ωB97M-V/SMD//B3LYP-D4 with no outer waters predicts that the aqueous conversion of [WO(C6H4O2)2(OH)]⁻ (distorted octahedral, singlet, ligand bound by 4 phenolic O) to [WO2(C6H4O2)(C6H6O2)(OH)]⁻ (octahedral, singlet, ligand bound by 2 phenolic O and 1 phenolic OH, protonated at coordinated phenolic O and phenolic O) (balanced by liquid water; ligand, in any protonation state: catecholate) (remark: not checked against measurements) has a standard free energy change ΔG° at 25 °C of 15.9 kJ/mol.
ωB97M-V/SMD//B3LYP-D4 with no outer waters gives the aqueous conversion of [Zr(C3H7NO2)(OH)4(H2O)] (distorted octahedral, singlet, ligand bound by 1 carboxyl O, protonated at amine N) to [Zr(C3H6NO2)(OH)3(H2O)] (octahedral, singlet, ligand bound by 1 amine N and 1 carboxyl O) (balanced by liquid water; ligand, in any protonation state: β-alaninate) (remark: not checked against measurements) a standard free energy change ΔG° at 25 °C of -10.6 kJ/mol.
ωB97M-V/SMD//B3LYP-D4 with no outer waters predicts that the aqueous conversion of [GaI2(H2O)4]⁺ (octahedral, singlet) to [GaI2(H2O)2]⁺ (tetrahedral, singlet) (mass-balanced with liquid-phase water) (remark: not checked against measurements) has a standard free energy change ΔG° at 25 °C of 6.9 kJ/mol.
ωB97M-V/SMD//B3LYP-D4 with 12 explicit outer waters and a learned potential's vibrations gives the aqueous conversion of [TiO(C2H4O2)(OH)2]²⁻ (square pyramidal, singlet, ligand bound by 2 alcohol O) to [Ti(C2H4O2)(OH)4]²⁻ (octahedral, singlet, ligand bound by 2 alcohol O) (balanced by liquid water; ligand, in any protonation state: ethylene glycol) (remark: not checked against measurements; unsure by about 10 kJ/mol) a standard free energy change ΔG° at 25 °C of 7.0 kJ/mol.
r²SCAN-D4/SMD//B3LYP-D4 with no outer waters gives the aqueous conversion of [Zr(C9H6NO)(OH)3(H2O)] (distorted octahedral, singlet, ligand bound by 1 phenolic O and 1 ring N) to [Zr(C9H6NO)(OH)3(H2O)2] (octahedral, singlet, ligand bound by 1 phenolic O) (balanced by liquid water; ligand, in any protonation state: 8-hydroxyquinolinate) (remark: not checked against measurements) a standard free energy change ΔG° at 25 °C of 27.7 kJ/mol.
LC-ωPBE-D3(BJ)/SMD//B3LYP-D4 with no outer waters predicts that the aqueous conversion of [Co(C7H4O3)(H2O)4] (octahedral, quartet, ligand bound by 1 carboxyl O and 1 phenolic O) to [Co(C7H4O3)(H2O)5] (octahedral, quartet, ligand bound by 1 carboxyl O) (balanced by liquid water; ligand, in any protonation state: salicylate) (remark: not checked against measurements) has a standard free energy change ΔG° at 25 °C of 38.6 kJ/mol.
r²SCAN-D4/SMD//B3LYP-D4 with no outer waters gives the aqueous conversion of [MoO2(C2HO4)2(H2O)] (distorted octahedral, singlet, ligand bound by 3 carboxyl O, protonated at carboxyl O ×2) to [MoO2(C2HO4)2(H2O)2] (octahedral, singlet, ligand bound by 2 carboxyl O, protonated at carboxyl O ×2) (balanced by liquid water; ligand, in any protonation state: oxalate) (remark: not checked against measurements) a standard free energy change ΔG° at 25 °C of 16.9 kJ/mol.
PBE0-D3(BJ)/SMD//B3LYP-D4 with no outer waters gives the aqueous conversion of [Fe(C2O4)(OH)(H2O)3]⁻ (octahedral, quintet, ligand bound by 2 carboxyl O) to [Fe(C2O4)(OH)(H2O)]⁻ (tetrahedral, quintet, ligand bound by 2 carboxyl O) (balanced by liquid water; ligand, in any protonation state: oxalate) (remark: not checked against measurements) a standard free energy change ΔG° at 25 °C of 0.4 kJ/mol.
r²SCAN-D4/SMD//B3LYP-D4 with no outer waters gives the aqueous conversion of [La(C2H7O7P2)(H2O)7]²⁺ (capped square antiprismatic, singlet, ligand bound by 2 phosphoryl O, protonated at alcohol O and phosphoryl O ×3) to [La(C2H7O7P2)(H2O)8]²⁺ (capped square antiprismatic, singlet, ligand bound by 1 phosphoryl O, protonated at alcohol O and phosphoryl O ×3) (balanced by liquid water; ligand, in any protonation state: 1-hydroxyethane-1,1-diphosphonate) (remark: not checked against measurements) a standard free energy change ΔG° at 25 °C of 16.5 kJ/mol.
ωB97M-V/SMD//B3LYP-D4 with 12 explicit outer waters and a learned potential's vibrations predicts that the aqueous conversion of [Zn(C2H6O7P2)(H2O)4] (octahedral, singlet, ligand bound by 2 phosphoryl O, protonated at alcohol O and phosphoryl O ×2) to [Zn(C2H6O7P2)(H2O)4] (trigonal bipyramidal, singlet, ligand bound by 1 phosphoryl O, protonated at alcohol O and phosphoryl O ×2) (ligand, in any protonation state: 1-hydroxyethane-1,1-diphosphonate) (remark: not checked against measurements; unsure by about 10 kJ/mol) has a standard free energy change ΔG° at 25 °C of 15.0 kJ/mol.
PBE0-D3(BJ)/SMD//B3LYP-D4 with no outer waters predicts that the aqueous conversion of [RuO2(H2PO4)(OH)(H2O)] (trigonal bipyramidal, singlet, ligand bound by 1 phosphoryl O, protonated at phosphoryl O ×2) to [RuO2(H2PO4)(OH)(H2O)] (trigonal bipyramidal, triplet, ligand bound by 1 phosphoryl O, protonated at phosphoryl O ×2) (ligand, in any protonation state: phosphate) (remark: not checked against measurements; a closed shell was kept, though an open one is lower) has a standard free energy change ΔG° at 25 °C of -9.9 kJ/mol.
r²SCAN-D4/SMD//B3LYP-D4 with no outer waters predicts that the aqueous conversion of [V(NH2OH)(H2O)5]³⁺ (octahedral, triplet, ligand bound by 1 O on N, protonated at amine N) to [V(NH2OH)(H2O)6]³⁺ (capped trigonal prismatic, triplet, ligand bound by 1 O on N, protonated at amine N) (balanced by liquid water; ligand, in any protonation state: hydroxylamine) (remark: not checked against measurements) has a standard free energy change ΔG° at 25 °C of 32.2 kJ/mol.
ωB97M-V/SMD//B3LYP-D4 with no outer waters predicts that the aqueous conversion of [Ce(C3H3O4)(H2O)7]³⁺ (tricapped trigonal prismatic, singlet, ligand bound by 2 carboxyl O, protonated at carboxyl O) to [Ce(C3H3O4)(H2O)8]³⁺ (tricapped trigonal prismatic, singlet, ligand bound by 1 carboxyl O, protonated at carboxyl O) (balanced by liquid water; ligand, in any protonation state: malonate) (remark: not checked against measurements) has a standard free energy change ΔG° at 25 °C of 6.0 kJ/mol.
PBE0-D3(BJ)/SMD//B3LYP-D4 with no outer waters gives the aqueous conversion of [Ti(SO4)(H2O)5]⁺ (octahedral, doublet, ligand bound by 1 sulfuryl O) to [Ti(SO4)(H2O)4]⁺ (octahedral, doublet, ligand bound by 2 sulfuryl O) (balanced by liquid water; ligand, in any protonation state: sulfate) (remark: not checked against measurements) a standard free energy change ΔG° at 25 °C of 12.7 kJ/mol.
ωB97M-V/SMD//B3LYP-D4 with no outer waters gives the aqueous conversion of [Bi(C6H4O2)(OH)(H2O)2] (roughly square pyramidal, singlet, ligand bound by 2 phenolic O) to [Bi(C6H4O2)(OH)(H2O)] (seesaw, singlet, ligand bound by 2 phenolic O) (balanced by liquid water; ligand, in any protonation state: catecholate) (remark: not checked against measurements) a standard free energy change ΔG° at 25 °C of -6.3 kJ/mol.
LC-ωPBE-D3(BJ)/SMD//B3LYP-D4 with no outer waters predicts that the aqueous conversion of [Y(C4H3O6)(H2O)6] (capped square antiprismatic, singlet, ligand bound by 1 alcohol O and 2 carboxyl O, protonated at alcohol O) to [Y(C4H3O6)(H2O)4] (capped trigonal prismatic, singlet, ligand bound by 1 alcohol O and 2 carboxyl O, protonated at alcohol O) (balanced by liquid water; ligand, in any protonation state: L-tartrate) (remark: not checked against measurements) has a standard free energy change ΔG° at 25 °C of -22.4 kJ/mol.
PBE0-D3(BJ)/SMD//B3LYP-D4 with no outer waters gives the aqueous conversion of [Fe(C4H5NO4)(H2O)3]⁺ (distorted octahedral, sextet, ligand bound by 1 amine N and 2 carboxyl O) to [Fe(C4H5NO4)(H2O)3]⁺ (octahedral, sextet, ligand bound by 1 amine N and 2 carboxyl O) (ligand, in any protonation state: iminodiacetate) (remark: not checked against measurements) a standard free energy change ΔG° at 25 °C of 0.3 kJ/mol.
PBE0-D3(BJ)/SMD//B3LYP-D4 with no outer waters predicts that the aqueous conversion of [WF(OH)3(H2O)2] (distorted octahedral, triplet) to [WF(OH)3(H2O)] (trigonal bipyramidal, triplet) (mass-balanced with liquid-phase water) (remark: not checked against measurements) has a standard free energy change ΔG° at 25 °C of -4.2 kJ/mol.
PBE0-D3(BJ)/SMD//B3LYP-D4 with no outer waters gives the aqueous conversion of [Hg(C2H3O2)(OH)(H2O)2] (distorted seesaw, singlet, ligand bound by 1 carboxyl O) to [Hg(C2H3O2)(OH)] (linear, singlet, ligand bound by 1 carboxyl O) (balanced by liquid water; ligand, in any protonation state: acetate) (remark: not checked against measurements) a standard free energy change ΔG° at 25 °C of -19.0 kJ/mol.
PBE0-D3(BJ)/SMD//B3LYP-D4 with no outer waters gives the aqueous conversion of [Ba(C2O4)(H2O)8] (tricapped trigonal prismatic, singlet, ligand bound by 1 carboxyl O) to [Ba(C2O4)(H2O)5] (pentagonal bipyramidal, singlet, ligand bound by 2 carboxyl O) (balanced by liquid water; ligand, in any protonation state: oxalate) (remark: not checked against measurements) a standard free energy change ΔG° at 25 °C of -15.5 kJ/mol.
r²SCAN-D4/SMD//B3LYP-D4 with no outer waters predicts that the aqueous conversion of [Zn(CH2N5)2(OH)(H2O)]⁻ (distorted tetrahedral, singlet, ligand bound by 2 ring N) to [Zn(CH2N5)2(OH)]⁻ (trigonal planar, singlet, ligand bound by 2 ring N) (balanced by liquid water; ligand, in any protonation state: 5-aminotetrazolate) (remark: not checked against measurements) has a standard free energy change ΔG° at 25 °C of 18.5 kJ/mol.
ωB97M-V/SMD//B3LYP-D4 with no outer waters gives the aqueous conversion of [Fe(C4H14N3)(OH)(H2O)3]³⁺ (octahedral, sextet, ligand bound by 2 amine N, protonated at amine N) to [Fe(C4H15N3)(OH)2(H2O)3]³⁺ (octahedral, sextet, ligand bound by 1 amine N, protonated at amine N ×2) (balanced by liquid water; ligand, in any protonation state: diethylenetriamine) (remark: not checked against measurements) a standard free energy change ΔG° at 25 °C of -5.7 kJ/mol.
ωB97M-V/SMD//B3LYP-D4 with no outer waters gives the aqueous conversion of [Fe(C6H5O2)(H2O)4]⁺ (octahedral, quintet, ligand bound by 1 phenolic O and 1 phenolic OH, protonated at coordinated phenolic O) to [Fe(C6H5O2)(H2O)3]⁺ (trigonal bipyramidal, quintet, ligand bound by 1 phenolic O and 1 phenolic OH, protonated at coordinated phenolic O) (balanced by liquid water; ligand, in any protonation state: catecholate) (remark: not checked against measurements) a standard free energy change ΔG° at 25 °C of 13.0 kJ/mol.
LC-ωPBE-D3(BJ)/SMD//B3LYP-D4 with no outer waters predicts that the aqueous conversion of [Y(H3SiO4)(OH)(H2O)6]⁺ (square antiprismatic, singlet, ligand bound by 1 O, protonated at O ×3) to [Y(H3SiO4)(OH)(H2O)5]⁺ (capped trigonal prismatic, singlet, ligand bound by 1 O, protonated at O ×3) (balanced by liquid water; ligand, in any protonation state: silicate) (remark: not checked against measurements) has a standard free energy change ΔG° at 25 °C of -4.6 kJ/mol.
r²SCAN-D4/SMD//B3LYP-D4 with no outer waters gives the aqueous conversion of [Bi(CH3N5)(OH)2(H2O)3]⁺ (distorted octahedral, singlet, ligand bound by 1 ring N, protonated at ring N) to [Bi(CH3N5)(OH)2(H2O)]⁺ (seesaw, singlet, ligand bound by 1 ring N, protonated at ring N) (balanced by liquid water; ligand, in any protonation state: 5-aminotetrazolate) (remark: not checked against measurements) a standard free energy change ΔG° at 25 °C of -13.8 kJ/mol.
r²SCAN-D4/SMD//B3LYP-D4 with no outer waters predicts that the aqueous conversion of [Ge(C6H4NO2)(OH)3(H2O)] (distorted octahedral, singlet, ligand bound by 1 carboxyl O and 1 ring N) to [Ge(C6H4NO2)(OH)3] (trigonal bipyramidal, singlet, ligand bound by 1 carboxyl O and 1 ring N) (balanced by liquid water; ligand, in any protonation state: picolinate) (remark: not checked against measurements) has a standard free energy change ΔG° at 25 °C of -9.9 kJ/mol.
ωB97M-V/SMD//B3LYP-D4 with no outer waters gives the aqueous conversion of [Ce(C2H4NO2)(H2O)6]²⁺ (dodecahedral, doublet, ligand bound by 1 O on N and 1 carbonyl O, protonated at amide N) to [Ce(C2H4NO2)(H2O)8]²⁺ (tricapped trigonal prismatic, doublet, ligand bound by 1 carbonyl O, protonated at amide N) (balanced by liquid water; ligand, in any protonation state: acetohydroxamate) (remark: not checked against measurements) a standard free energy change ΔG° at 25 °C of 26.1 kJ/mol.